Computed values

formula & symmetry & case & method & remark & result \\
\hline
TiTaVSi$_{6}$ & P2, monoclinic & - & MACE-MPA-0 (machine-learned potential) & - & lowest optical phonon at the zone centre (negative if imaginary) 143.3 cm⁻¹ \\
Ti$_{3}$MoN$_{2}$ & Imm2, orthorhombic & (100) in-plane biaxial strain of -3% & LDA & doubtful: the average over energy may be far from the value at the Fermi level itself, and can even change the other way & density of states within about 0.2 eV of the Fermi level 0.673 states/eV per atom \\
Pb$_{2}$HfTiO$_{6}$ & Pmm2, orthorhombic & (001) in-plane biaxial strain of +2.4% & PBEsol & - & calculated band gap 2.33 eV \\
Mo$_{2}$S$_{2}$SeTe & P3m1, trigonal & (0001) in-plane biaxial strain of -1.5% & LDA & - & energy relative to the unstrained cell 6.985 meV/atom; mean in-plane stress, positive in tension -4.019 GPa \\
gamma-indium monoselenide & R3m, rhombohedral & - & PBE+D4 & - & lowest optical phonon at the zone centre (negative if imaginary) 36.35 cm⁻¹ \\
GeSb2Se2Te2 & I-4m2 & - & PET-MAD-S 1.6 (machine-learned potential) & without LO-TO splitting & highest zone-center phonon 135 cm⁻¹ \\
Zr$_{8}$N$_{5}$ & P$\bar{4}$m2, tetragonal & - & LDA & - & density of states within about 0.4 eV of the Fermi level 0.507 states/eV per atom \\
WReO$_{6}$ & P4/mmm, tetragonal & under uniaxial strain of +3% in the [001] direction & PBEsol & - & volume 13.9 Å³ per atom \\
orthorhombic dimolybdenum carbide & - & at 2.5 GPa & LDA & without LO-TO splitting & highest zone-center phonon 731 cm⁻¹ \\
calcite-type aluminum orthoborate & - & - & HSE06@PBE & - & calculated band gap 7.98 eV \\
PbGeF$_{8}$ & C2/m, monoclinic & - & r2SCAN+rVV10 & - & formation energy -2.28 eV per atom \\
SnPbGe$_{2}$ & P$\bar{4}$m2, tetragonal & (110) in-plane biaxial strain of -1.5% & PW91 & - & volume 31.7 Å³ per atom \\
Mo$_{2}$S$_{3}$Se & - & sheet & rSCAN & doubtful & ionization energy 6.26 eV \\
Ac$_{2}$ZnPb & Fm$\bar{3}$m, cubic & - & LDA & - & formation energy -0.35 eV per atom \\
Fe$_{3}$Co$_{2}$Pd & P4/mmm, tetragonal & using the Fe$_{3}$Co$_{2}$Ni cell parameters & PBEsol & - & density of states within about 0.2 eV of the Fermi level 0.972 states/eV per atom; spin polarisation near the Fermi level -74.46 %; largest spin moment on one atom 2.726 μB \\
scandium aluminate & R32, rhombohedral & +1.5% biaxial (10$\bar{1}$0) strain at constant perpendicular cell length & PBE & - & energy relative to the unstrained cell 6.020 meV/atom; mean in-plane stress, positive in tension 6.360 GPa \\